1. solid Sr(C14H23)2(thf) (C14H23 has SMILES CC(C)c1cc(C(C)C)c(C(C)C)[cH-]1), molecular crystal, space group C2/c, 2 formula units per primitive cell: rev-vdW-DF2 mean bond length ⟨d(Sr–O)⟩ 2.570 Å, mean bond length ⟨d(Sr–C)⟩ 2.837 Å, shortest intermolecular H···H distance 2.11 Å, shortest intermolecular C···H distance 2.86 Å, shortest intermolecular C···C distance 3.72 Å